Simulation summary

crystal	symmetry	case	method	result
Zr₈CN₂	C2/m, no. 12	V(N)×	r2SCAN	change of the net moment by a vacancy 0.00 μB
NaZr₃N₄	R-3m, no. 166	-	r2SCAN	net magnetic moment 0.00 μB/atom
Zr₃O₃N₂	Cmcm, no. 63	-	r2SCAN+rVV10	formation energy -2.94 eV/atom
Au3In20MoSe32	Cm	-	r2SCAN+rVV10	shear modulus 15 GPa; Young's modulus 40 GPa